Calculated properties

NiCoMnMo₄B₇N₇S₈Cl₆ (P3) / r2SCAN+rVV10 / formation energy: -1.20 eV per atom
CoScVS₄ (C2/m) / r2SCAN+rVV10 / formation energy: -1.34 eV per atom